Calculated properties

| Compound | Case | Theory | Remark | Result |
|---|---|---|---|---|
| CHC(O)CCHCO(ads) → CHCC(CH)O(ads) + CO(ads) on Ir(100) | - | harmonic transition-state theory on rev-vdW-DF2 | this method missed its lab check on barriers | log10 of the forward rate constant in s⁻¹ (200 °C) 10.7; log10 of the forward rate constant in s⁻¹ (300 °C) 11.1; log10 of the forward rate constant in s⁻¹ (400 °C) 11.4; log10 of the backward rate constant in s⁻¹ (300 °C, per site at unit coverages) 2.1 |
| elementary step CH3O* → CH3* + O* at the Hf/N-terminated (100) surface of HfN | - | harmonic transition-state theory on optB88-vdW//rev-vdW-DF2 | the same calculation in rev-vdW-DF2 missed its lab check on barriers | log10 of the forward rate constant in s⁻¹ (200 °C) -7.4; log10 of the forward rate constant in s⁻¹ (300 °C) -4.0; log10 of the forward rate constant in s⁻¹ (400 °C) -1.6; log10 of the backward rate constant in s⁻¹ (300 °C, per site at unit coverages) -10.4 |
| reaction Mo(PhEt)* + O* → Mo* + cyclo[C(CH2CH3)(O)CHCHCHCHCH]* on Mo(110) | PhEt: ethylbenzene | harmonic transition-state theory on r²SCAN+rVV10//rev-vdW-DF2 | the same calculation in rev-vdW-DF2 missed its lab check on barriers; an adsorbate's ring lies on the surface, and has nearly left its metal; the saddle is only one stage's, and another may be higher; the barrier may be far too high, as the path may not begin at the reactant's lowest pose; DFT didn't follow the whole path | log10 of the forward rate constant in s⁻¹ (200 °C, per site at unit coverages) -20.2; log10 of the forward rate constant in s⁻¹ (300 °C, per site at unit coverages) -14.5; log10 of the forward rate constant in s⁻¹ (400 °C, per site at unit coverages) -10.5 |
| reaction Ni(CH2CHCH2)(Cp)* → Ni(cyclo[CCHCHCHCH])(CH2CHCH2)* + H* on Si-terminated NiSi2(111) precovered with 5.2 CH3 per nm² | slab cell with a surface area of 1.15 nm² | harmonic transition-state theory on RPBE//rev-vdW-DF2 | only an estimate, as no saddle converged; may be too fast, as any rise to the separated fragments isn't counted; the reactant is unbound in this method, so this means little | log10 of the forward rate constant in s⁻¹ (200 °C) 4.9; log10 of the forward rate constant in s⁻¹ (300 °C) 6.4; log10 of the forward rate constant in s⁻¹ (400 °C) 7.5 |